* HfGe2SiO8 (C2): PBEsol volume 16.7 Å³ per atom